First-principles data

| Formula | Space group | System | Method | Formation energy per atom [eV per atom] | experimental value |
|---|---|---|---|---|---|
| Sr2AlGe3 | P3m1 | - | DFT-r2SCAN | -0.54 | - |
| ThOTe | P4/nmm | - | r²SCANh | -2.96 | - |
| Ba5OS4 | I4 | - | DFT-r2SCAN | -2.44 | - |
| InGeSe3 | P-31m | - | rev-vdW-DF2 | -0.39 | - |
| Nd8Cr7SbO24 | P-1 | - | r²SCAN+U | -3.02 | - |
| Ba2NbO4 | I4/mmm | treated as non-magnetic | DFT-r2SCAN | -3.02 | - |
| Pd6SnSb | P4/mmm | - | DFT-r2SCAN | -0.43 | - |
| Tb5SiTe4 | I4/m | - | r²SCAN+rVV10 | -1.53 | - |
| In2AlN3 | Cmc2_1 | - | DFT-HSE06 | -0.44 | - |
| MgHgCd2S4 | I-42m | - | DFT-HSE06 | -0.84 | - |
| Sc5AsTe5 | C2/m | - | r²SCAN+rVV10 | -1.45 | - |
| Mg2Mn3O8 | C2/m | - | DFT-r2SCAN | -2.35 | - |
| paralstonite BaCa(CO3)2 | - | - | DFT-HSE06 | -2.35 | - |
| Y2TaRu5B2 | P4/mbm | - | DFT-r2SCAN | -0.54 | - |
| Na2SnO3 | Cmcm | treated as non-magnetic | r²SCAN+rVV10 | -1.79 | Na2SnO3 (phase not stated): formation enthalpy = -276 kcal/mol (298 K) |
| spinel CoRh2O4 | - | - | DFT-r2SCAN | -1.02 | - |
| NaLaCu2P2 | P-3m1 | - | r²SCAN+rVV10 | -0.83 | - |
| Mg2GeSe4 | Pnma | - | r²SCAN+rVV10 | -0.99 | - |
| Hf3ZrN | Cm | - | r²SCAN+rVV10 | -0.84 | - |
| In5Bi3 | I4/mcm | - | DFT-r2SCAN | 0.04 | - |
| ThWSi2 | Pnma | - | r²SCAN+rVV10 | -0.49 | - |
| Ni2Pd | Immm | - | DFT-r2SCAN | 0.04 | - |
| MnPd3 | P4/mmm | - | DFT-r2SCAN | -0.33 | - |
| Na2TeO3 | P2_1/c | - | r²SCAN+rVV10 | -1.69 | formation enthalpy = -1003 kJ/mol |
| Mg4TiN4 | P-1 | - | DFT-HSE06 | -1.04 | - |
| Al3BC3 | P6_3/mmc | - | DFT-HSE06 | -0.15 | - |
| Y2NiGe | P21/m | - | DFT-r2SCAN | -0.72 | - |
| Ag4VO4 | I-4 | - | DFT-r2SCAN | -1.09 | - |
| CuAu-type NbIr | - | - | DFT-r2SCAN | -0.59 | - |
| CuInSiS4 | I-4 | - | r²SCANh | -0.73 | - |
| La3Ge2Si2 | C2/m | - | DFT-r2SCAN | -0.86 | - |
| Ag2PdF4 | I4/mmm | - | r²SCAN+rVV10 | -1.25 | - |